First-principles data

Q: What does r2SCAN+rVV10 give for the band of the symmetric Si-Cl stretch of Cl bonded to Si (mixed with the Si-Si stretch of SiH bonded to two Cl and Si; one mode per cell) at the reacting site after the step SiH2Cl2(g) → SiHCl2* + H* (at two neighbouring top atoms (bare Si and bare Si)) on otherwise H-covered Si(111) (1.2 nm² cell) (remark: the product may have lower forms)?
A: The contribution of the assigned motion to the band is 67 %.

Q: What does r2SCAN+rVV10 give for the band of the skeletal bend at N bonded to two C and Hf (mixed with the Hf-N stretch of N bonded to two C and Hf; bend of OH bonded to Hf and Zr; one mode per cell) at the reacting site after the step Zr-O-H* + Hf(NMe2)4 → Zr-O-Hf(NMe2)3* + HNMe2 (earlier: ZrCl4 binds at O-H and loses Cl as HCl, then H2O replaces the grafted group's Cl with OH, releasing HCl (three times)) on Q³ α-cristobalite SiO₂(101) surface (4.9 SiOH nm⁻²) (1.6 nm² cell) (remark: the product may have lower forms)?
A: The contribution of the assigned motion to the band is 27 %.